First-principles data

- excess Al atom in non-crystalline HfO₂, charge +3, mean over cells: DD-PBE0 on r2SCAN geometries (remark: not checked against measurements; a learned potential made the glass; may be too low, as a lower state was found; a lower path may be missing) migration barrier over 10 Å from the lowest-energy site 3.80 eV